Simulation summary

formula	space group	functional	remark	enthalpy of mixing ΔH$_{mix}$ from the Pnnm end members Mg$_{3}$B$_{2}$S$_{6}$ and Mg$_{3}$Al$_{2}$S$_{6}$ [meV per atom]
Mg$_{3}$AlBS$_{6}$	Pmn2$_{1}$	WC	doubtful: it includes the strain energy of another functional's geometry	5.722